Computed values

1. Cu2 Mn1 Rh5 [I4/mmm]: PET-OMat-S (machine-learned potential) formation enthalpy -0.03 eV/atom